| formula | symmetry | method | ionisation energy (IE) of the most stable crystal face calculated with HSE06 [eV] | EA (HSE06) [eV] |
|---|---|---|---|---|
| (0001)-oriented K2LiBi surface | P63/mmc | HSE06, with the vacuum from r2SCAN+rVV10 | 1.99 | 1.21 |
| (0001)-oriented K2LiP surface | P63/mmc | HSE06, with the vacuum from r2SCAN+rVV10 | 1.83 | 0.47 |